{"formula": "a-In–Ga–Zn–O with cation ratio In:Ga:Zn = 1:2:1", "case": "O atom (neighbours Ga at 1.81 Å (which has 3 O), Ga at 1.84 Å (4 O); 2.44 Å from the defect) at interstitial H (charge 0; as H on metal; nearest metals Ga at 1.7 Å, Ga at 2.7 Å, In at 2.9 Å, Ga at 3.0 Å and Ga at 3.1 Å)", "xc": "LAK on r2SCAN geometries", "remark": "a learned potential made the glass; this form is never the stable one in HSE06", "net s spin on the atom (in its PAW sphere) [electrons]": 0.004, "net p spin on the atom (in its PAW sphere) [electrons]": 0.230}
{"formula": "InGaZnO₄ (amorphous, quench rate = 270 K/ps)", "case": "O atom (bonded to 4 Zn; 2.87 Å from the defect) at an O vacancy holding one H (charge -1; as H on metal; the missing O was bonded to 2 In and 2 Zn; nearest metals Zn at 1.9 Å, In at 2.0 Å, In at 2.5 Å, Zn at 2.8 Å and In at 3.5 Å)", "xc": "r²SCAN", "remark": "not checked against measurements; a learned potential made the glass; metals trap two of the electrons, and in HSE06 such forms are almost never as stable as charge +1; includes a lasting rearrangement of the glass; without the cell's charged background, about 0.2 eV higher per unit of positive charge; with the core hole its sign may differ", "initial-state O 1s binding-energy shift (relative to its element's mean in the defect-free film) [eV]": 0.43, "initial-state O 1s binding-energy shift (relative to the same atom without the defect) [eV]": 0.15}
{"formula": "SiClI3 adsorbed on Si-terminated PtSi(011) (axes b < a < c)", "xc": "optB88-vdW//rev-vdW-DF2", "remark": "the same calculation in rev-vdW-DF2 missed its lab check; a pose with a barely broken bond is lower; some starts fell apart, so it may be short-lived", "adsorption energy (negative if bound) [eV]": -0.84, "formation energy (against HCl(g), SiH4(g), HI(g) and H2(g)) [eV]": -3.67}
{"formula": "an isolated pair of neutral Sc and Xe atoms", "case": "lowest electronic state found, relative to the separate atoms", "xc": "scalar-relativistic ωB97M-V", "remark": "not checked against measurements", "interaction energy (0.25 Å apart) [eV]": 11463.6, "interaction energy (0.3 Å apart) [eV]": 7388.6, "interaction energy (0.35 Å apart) [eV]": 4995.0, "interaction energy (0.4 Å apart) [eV]": 3519.7, "interaction energy (0.45 Å apart) [eV]": 2566.6, "interaction energy (0.5 Å apart) [eV]": 1910.8}
{"formula": "polar orthorhombic (Pca21) Hf0.5Zr0.5O2 with La on 3.12% of the cation sites, Ga on 3.12% of the cation sites and compensating vacancies on 1.56% of the O sites", "case": "stress-free, one quasi-random Hf15Zr15LaGaO63 cell, single domain, axis 1 the long one and 3 along the polarization as counted from fluorite", "xc": "HSE06", "remark": "not checked against measurements", "piezoelectric constant e33 [C/m²]": -1.38, "piezoelectric constant e31 [C/m²]": -1.71, "piezoelectric constant e32 [C/m²]": -1.65, "piezoelectric constant e15 [C/m²]": -0.25, "piezoelectric constant e24 [C/m²]": 0.48}
{"formula": "bare Cu(100)", "case": "surface Cu atom (bonded to 8 Cu, and to N of the adsorbate; 0.1 Å above the adsorbate-free surface's top heavy atom) beside intact adsorbed pyridine, coverage 0.99 per nm²", "xc": "RPBE ΔSCF on r2SCAN+rVV10 geometries", "remark": "its lab check passed, but had no case like this", "core-level Cu 2p3/2 binding energy (from the Fermi level, calibrated to one measured line) [eV]": 932.57, "core-level Cu 2p3/2 binding-energy shift (relative to the substrate's own line) [eV]": -0.24}
{"formula": "a-In–Ga–Zn–O with cation ratio In:Ga:Zn = 5:1:3", "case": "O atom (bonded to 3 In and 1 Zn; 2.56 Å from the defect) (the higher in coupling of 2 such) at interstitial H (charge -1; as H on metal; nearest metals In at 1.9 Å, In at 1.9 Å, In at 2.5 Å, In at 2.8 Å and Zn at 3.3 Å)", "xc": "r²SCAN", "remark": "such values missed their lab check; a learned potential made the glass; usually not the lowest form at this charge", "quadrupole coupling C_Q of ¹⁷O [MHz]": 4.45, "field-gradient asymmetry η": 0.55}
{"formula": "gaseous Ta(tBu)Cl4", "xc": "PBE0-D3(BJ)", "Ta-C distance (centre to ligand) [Å]": 2.146, "shortest Ta-Cl distance (centre to ligand) [Å]": 2.294, "longest Ta-Cl distance (centre to ligand) [Å]": 2.320, "intrinsic atomic orbital charge on the central Ta [e]": 1.35, "Bader charge on the central Ta [e]": 2.50}